Computed values

Crystal; Space group; System; Theory; Remark; Result; experiment
Ga2Al2SrBaO8; P-3, No. 147; +1% isotropic strain within the (0001) plane; DFT-LDA; -; "average high-frequency dielectric constant 3.287; long-wavelength index of refraction (isotropic average) 1.813; Δn (n_e − n_o) -0.054"; -
K2NiF4-type ZrBa2O4; -; -; EV93; -; "average high-frequency dielectric constant 4.347; long-wavelength index of refraction (isotropic average) 2.085; Δn (n_e − n_o) 0.036"; -
LaKGe2O6; Imm2, No. 44; -; r²SCAN+D3(BJ); doubtful; "average high-frequency dielectric constant 4.596; long-wavelength index of refraction (isotropic average) 2.144"; -
Ga5P3As2; Cm, No. 8; -; GGA-PBEsol; doubtful; "average high-frequency dielectric constant 11.74; long-wavelength index of refraction (isotropic average) 3.426"; -
HgZn3S2Se2; Cmm2; -; GGA-PBEsol; doubtful; "average high-frequency dielectric constant 7.951; long-wavelength index of refraction (isotropic average) 2.820"; -
Ca8BaP6; R-3, No. 148; -; r²SCAN; -; "average high-frequency dielectric constant 6.288; long-wavelength index of refraction (isotropic average) 2.508"; -
CdH4O2BrCl; Cm; on the lattice of MgH4O2BrCl; GGA-PBEsol; -; "average high-frequency dielectric constant 3.005; long-wavelength index of refraction (isotropic average) 1.733"; -
barium nickelate; P63mc, No. 186; (0001) in-plane biaxial strain of +2%, no out-of-plane cell relaxation; r²SCAN; doubtful; "average high-frequency dielectric constant 5.419; long-wavelength index of refraction (isotropic average) 2.328"; -
CuYS2; P2/m, No. 10; -; GGA-PBEsol; doubtful; "average high-frequency dielectric constant 8.952; orientation-averaged phonon thermal conductivity at 300 K 3.796 W/m·K; mean κ_lat of the monoisotopic crystal at T = 300 K 3.810 W/m·K; long-wavelength index of refraction (isotropic average) 2.992"; -
Sn2MgCaO6; Imm2, No. 44; -; GGA-PBEsol; -; "average high-frequency dielectric constant 4.329; long-wavelength index of refraction (isotropic average) 2.080"; -
CsCa2NaCl6; R3, No. 146; lattice fixed to that of NaSr2CsCl6; r²SCAN; -; "average high-frequency dielectric constant 2.417; long-wavelength index of refraction (isotropic average) 1.555; Δn (n_e − n_o) -0.001"; -
barium indate; I-42m, No. 121; -; GGA-PBEsol; -; "average high-frequency dielectric constant 4.625; long-wavelength index of refraction (isotropic average) 2.151; Δn (n_e − n_o) -0.025"; -
BeBa2N2; I4/mmm, No. 139; uniaxial strain ∥ [100]: -1.5%; GGA-PBEsol; doubtful; "average high-frequency dielectric constant 6.781; long-wavelength index of refraction (isotropic average) 2.604"; -
CuScS2; P-421m, No. 113; -; GGA-PBEsol; doubtful; "average high-frequency dielectric constant 11.41; long-wavelength index of refraction (isotropic average) 3.378"; -
AuRb2Cs2Br3; Cmmm, No. 65; -; r²SCAN+D4; -; "average high-frequency dielectric constant 2.707; long-wavelength index of refraction (isotropic average) 1.645"; -
spinel zinc silicate; -; -; PBEsol+U; -; "average high-frequency dielectric constant 3.758; long-wavelength index of refraction (isotropic average) 1.938; Δn (n_e − n_o) 0.000"; "Zn2SiO4 (rhombohedral, R-3): size of the birefringence = 0.02; Zn2SiO4 (willemite, R-3): refractive index = 1.69 (at 589 nm, single value)"
CdB2ZrS3O3; P1, No. 1; -; r²SCAN+D3(BJ); -; "average high-frequency dielectric constant 4.702; long-wavelength index of refraction (isotropic average) 2.168"; -
Ca4BiS2I; I4/mmm; -; r²SCAN; -; "average high-frequency dielectric constant 6.131; long-wavelength index of refraction (isotropic average) 2.476"; -
RbInW2O8; P-3m1; -; r²SCAN; -; "average high-frequency dielectric constant 2.752; long-wavelength index of refraction (isotropic average) 1.659; Δn (n_e − n_o) -0.035"; -
Si3P4; P31c, No. 159; -; r²SCAN+D3(BJ)-ATM; doubtful; "average high-frequency dielectric constant 11.39; long-wavelength index of refraction (isotropic average) 3.375"; -
ZnK2MgH5F; I4mm, No. 107; -; GGA-PBEsol; doubtful; "average high-frequency dielectric constant 4.039; long-wavelength index of refraction (isotropic average) 2.010"; -
Ag2Al2Se3Te; C2; -3% biaxial strain in the (001) plane; GGA-PBEsol; doubtful; "average high-frequency dielectric constant 7.932; long-wavelength index of refraction (isotropic average) 2.816"; -
BeCd4Te5; R3m, No. 160; uniaxial strain ∥ [0001]: -1%; GGA-PBEsol; doubtful; "average high-frequency dielectric constant 8.606; long-wavelength index of refraction (isotropic average) 2.933"; -
Al2Ga2Ca2Se3S5; P1, No. 1; -; r²SCAN; -; "average high-frequency dielectric constant 4.923; long-wavelength index of refraction (isotropic average) 2.219"; -
LiYS2; I41/amd; -; GGA-PBEsol; -; "average high-frequency dielectric constant 6.316; long-wavelength index of refraction (isotropic average) 2.513; Δn (n_e − n_o) -0.057"; -
CsRbLi2Zn2O4; C222; -; r²SCAN+D3(BJ)-ATM; -; "average high-frequency dielectric constant 3.424; long-wavelength index of refraction (isotropic average) 1.851"; -
Zn3BeTe4; P-4m2, No. 115; +2.4% isotropic strain within the (100) plane; r²SCAN+D3(BJ)-ATM; -; "average high-frequency dielectric constant 7.632; long-wavelength index of refraction (isotropic average) 2.763"; -
ZnBeTe2; Cm, No. 8; -; r²SCAN; -; "average high-frequency dielectric constant 7.367; long-wavelength index of refraction (isotropic average) 2.714"; -
CaNaAs; F-43m, No. 216; -; GGA-PBEsol; -; "average high-frequency dielectric constant 6.550; long-wavelength index of refraction (isotropic average) 2.559; Δn (n_e − n_o) 0.000"; -
Ca4AsSe2Cl; I4/mmm, No. 139; -; r²SCAN+D3(BJ); -; "average high-frequency dielectric constant 5.412; long-wavelength index of refraction (isotropic average) 2.326"; -
Bi2O3; P-421c; -; GGA-PBEsol; -; "average high-frequency dielectric constant 6.721; long-wavelength index of refraction (isotropic average) 2.592; Δn (n_e − n_o) 0.052"; Bi2O3 (monoclinic, P21/c): refractive index = 2.45 (at 589 nm, only one index listed)
Si4Se5SO2; C2, No. 5; -; r²SCAN; -; "average high-frequency dielectric constant 4.689; long-wavelength index of refraction (isotropic average) 2.165"; -